[HSE06] gallium nitride, Mn–As complex (MnGa–AsN), charge +2, spin 1, about C3v symmetry, nucleus: Mn with 3 N at 1.80 to 1.81 Å and 1 As at 2.23 Å, part of the defect and with the most spin (remark: transition-metal guests' couplings missed their lab check; the orbital term is left out, and may be large): principal ⁵⁵Mn hyperfine value (smallest in size) = 41.8 MHz, principal ⁵⁵Mn hyperfine value (middle in size) = -91.8 MHz, principal ⁵⁵Mn hyperfine value (largest in size) = -91.8 MHz, core-polarization part of the isotropic ⁵⁵Mn hyperfine coupling = -303 MHz